First-principles data

[PBEsol] a single Re adatom on bare AlN(10-10), unreacted with the surface (remark: the same calculation in r2SCAN+rVV10 missed its lab check): adsorption energy relative to the isolated gas-phase atom (positive = exothermic) = 3.41 eV